Computed values

Formula	Space group	Theory	Lowest zone-centre optic mode frequency (negative when imaginary) [cm^-1]
Ba2InSi3	Cm	PET-OMat-S (machine-learned potential)	55.78